DFT results

crystal & space group & system & functional & result & observed \\
\hline
Nb$_3$Ti$_2$CN$_4$ & Immm & - & PBEsol & lattice constant a 3.048 Å; lattice parameter b 4.321 Å; cell parameter along the c axis 15.40 Å; D$_{calc}$ 7.245 g/cm^3; avg. NN distance r$_{NN}$ 2.147 Å; smallest first-neighbour distance of nitrogen 2.141 Å & - \\
HfSiC$_2$ & P6$_3$mc & at 2.5 GPa & PBEsol & lattice constant a 3.329 Å; cell parameter along the c axis 10.67 Å; D$_{calc}$ 7.479 g/cm^3; avg. NN distance r$_{NN}$ 1.937 Å; smallest first-neighbour distance of silicon 1.845 Å; longest Si bond length in the first coordination shell 1.990 Å & - \\
SnNiAg$_2$ & Pm & +1.5% biaxial strain in the (001) plane & PBEsol & lattice constant a 5.271 Å; lattice parameter b 4.512 Å; cell parameter along the c axis 5.555 Å; D$_{calc}$ 9.885 g/cm^3; avg. NN distance r$_{NN}$ 2.683 Å; smallest first-neighbour distance of tin 2.618 Å & - \\
elemental phosphorus & - & 2D form & PBEsol & lattice constant a 3.289 Å; lattice parameter b 4.428 Å; avg. NN distance r$_{NN}$ 2.218 Å; distance between the outermost atomic planes 2.122 Å; smallest first-neighbour distance of phosphorus 2.218 Å; longest P bond length in the first coordination shell 2.242 Å & - \\
EuTiO3 & Pm-3m & - & PBEsol & lattice constant a 3.879 Å; D$_{calc}$ 7.053 g/cm^3; avg. NN distance r$_{NN}$ 2.100 Å; smallest first-neighbour distance of europium 2.743 Å; longest Eu bond length in the first coordination shell 2.743 Å & a = 3.897 Å (perovskite type), density = 6.952 g/cm³ (perovskite type, X-ray cell volume) \\
GaAlAsSb & R3m & - & LDA & lattice constant a 4.141 Å; cell parameter along the c axis 20.34 Å; D$_{calc}$ 4.840 g/cm^3; avg. NN distance r$_{NN}$ 2.488 Å & - \\
Bi$_2$NiFe & Cmmm & -2.4% uniaxial strain along [100] & PBEsol & lattice constant a 5.264 Å; lattice parameter b 9.886 Å; cell parameter along the c axis 8.957 Å; D$_{calc}$ 11.38 g/cm^3; avg. NN distance r$_{NN}$ 2.661 Å; smallest first-neighbour distance of nickel 2.632 Å & - \\
AlGa & R$\bar{3}$m & -3% biaxial strain in the (0001) plane & PBEsol & lattice constant a 2.849 Å & - \\